{"formula": "ordered In0.5Ga0.5N", "sg": "P3m1, #156", "xc": "PET-OMAD-S (machine-learned potential)", "bulk modulus [GPa]": 150}